With Boltzmann equation in the hybrid HSE06, we obtain for 2H-copper aluminum dioxide (temperature: 300) an orientation-averaged phonon thermal conductivity at 300 K calculated with the HSE06 hybrid functional of 61.4 W/m-K, a smallest eigenvalue of κ$_{lat}$ (HSE06, phonon BTE, T = 300 K) of 51.57 W/m-K, a κ$_L$,max/κ$_L$,min at 300 K (HSE06, BTE) of 1.57, an average phonon linewidth-to-frequency ratio at 300 K from the Boltzmann transport equation with HSE06 of 0.84 % and a wave-like tunneling fraction of κ$_L$ at 300 K from the Boltzmann transport equation with HSE06 of 0.38 %. Experimentally, CuAlO2 (delafossite, R-3m) has a thermal conductivity of 3.5 W/(m K) (298 K).

With DFT-r2SCAN, we obtain for LaMgIO$_6$ (P312, #149) (temperature: 300) a c-axis lattice thermal conductivity at 300 K from the Boltzmann transport equation with r2SCAN of 6.22 W/m-K.